With r2SCAN+rVV10, we obtain for PbHSe (#14) a mean atoms-in-molecules (AIM) charge on Pb of 0.93 e, a mean atoms-in-molecules (AIM) charge on H of -0.01 e and a mean atoms-in-molecules (AIM) charge on Se of -0.92 e.
Calculations on Ca2Fe2Si2N (C2/m) with DFT-r2SCAN yield a mean atoms-in-molecules (AIM) charge on Ca of 1.39 e, a mean atoms-in-molecules (AIM) charge on Fe of 0.17 e, a mean atoms-in-molecules (AIM) charge on Si of -0.79 e and a mean atoms-in-molecules (AIM) charge on N of -1.53 e.
With DFT-r2SCAN, we obtain for Nb4VW3 (#47) a mean atoms-in-molecules (AIM) charge on Nb of 0.53 e, a mean atoms-in-molecules (AIM) charge on V of 0.34 e and a mean atoms-in-molecules (AIM) charge on W of -0.82 e.
Calculations on BaNd2ZnS5 (#140) with DFT-r2SCAN yield a mean atoms-in-molecules (AIM) charge on Ba of 1.54 e, a mean atoms-in-molecules (AIM) charge on Nd of 1.95 e, a mean atoms-in-molecules (AIM) charge on Zn of 0.94 e and a mean atoms-in-molecules (AIM) charge on S of -1.28 e.
Calculations on In4I3Br (#13) with r2SCAN+rVV10 yield a mean atoms-in-molecules (AIM) charge on In of 0.63 e, a mean atoms-in-molecules (AIM) charge on I of -0.61 e and a mean atoms-in-molecules (AIM) charge on Br of -0.69 e.
With DFT-r2SCAN, we obtain for LiAgHfCl6 (P-31c) a mean atoms-in-molecules (AIM) charge on Li of 0.91 e, a mean atoms-in-molecules (AIM) charge on Ag of 0.69 e, a mean atoms-in-molecules (AIM) charge on Hf of 2.50 e and a mean atoms-in-molecules (AIM) charge on Cl of -0.68 e.
With r2SCAN+U, we obtain for Ac2TiVO6 (#14) a mean atoms-in-molecules (AIM) charge on Ac of 2.26 e, a mean atoms-in-molecules (AIM) charge on Ti of 2.30 e, a mean atoms-in-molecules (AIM) charge on V of 1.61 e and a mean atoms-in-molecules (AIM) charge on O of -1.40 e.
Calculations on cubic Mn3B7O13Br with r2SCAN+U yield a mean atoms-in-molecules (AIM) charge on Mn of 1.56 e, a mean atoms-in-molecules (AIM) charge on B of 2.43 e, a mean atoms-in-molecules (AIM) charge on O of -1.61 e and a mean atoms-in-molecules (AIM) charge on Br of -0.75 e.
With DFT-r2SCAN, we obtain for MgNi3B (#221) a mean atoms-in-molecules (AIM) charge on Mg of 1.61 e, a mean atoms-in-molecules (AIM) charge on Ni of -0.39 e and a mean atoms-in-molecules (AIM) charge on B of -0.44 e.
Calculations on PrCu2Sn2 (P4/nmm) with DFT-r2SCAN yield a mean atoms-in-molecules (AIM) charge on Pr of 1.52 e, a mean atoms-in-molecules (AIM) charge on Cu of -0.43 e and a mean atoms-in-molecules (AIM) charge on Sn of -0.33 e.
With DFT-r2SCAN, we obtain for Ca5Mg2 (#166) a mean atoms-in-molecules (AIM) charge on Ca of 0.98 e and a mean atoms-in-molecules (AIM) charge on Mg of -2.44 e.
With r2SCAN+rVV10, we obtain for Rb2NaInAs2 (Ibam) a mean atoms-in-molecules (AIM) charge on Rb of 0.73 e, a mean atoms-in-molecules (AIM) charge on Na of 0.79 e, a mean atoms-in-molecules (AIM) charge on In of 0.64 e and a mean atoms-in-molecules (AIM) charge on As of -1.45 e.
With DFT-r2SCAN, we obtain for Ba2Ag2Au15 (#166) a mean atoms-in-molecules (AIM) charge on Ba of 1.41 e, a mean atoms-in-molecules (AIM) charge on Ag of 0.20 e and a mean atoms-in-molecules (AIM) charge on Au of -0.21 e.
With r2SCAN+rVV10, we obtain for KScGeSe3 (P21/m) a mean atoms-in-molecules (AIM) charge on K of 0.82 e, a mean atoms-in-molecules (AIM) charge on Sc of 1.80 e, a mean atoms-in-molecules (AIM) charge on Ge of 0.56 e and a mean atoms-in-molecules (AIM) charge on Se of -1.06 e.
Calculations on Si3Cl8 (trisilicon octachloride) (#219) with r2SCAN+rVV10 yield a mean atoms-in-molecules (AIM) charge on Si of 2.01 e and a mean atoms-in-molecules (AIM) charge on Cl of -0.75 e.
Calculations on Nb2O3 (R-3) with DFT-r2SCAN yield a mean atoms-in-molecules (AIM) charge on Nb of 1.90 e and a mean atoms-in-molecules (AIM) charge on O of -1.27 e.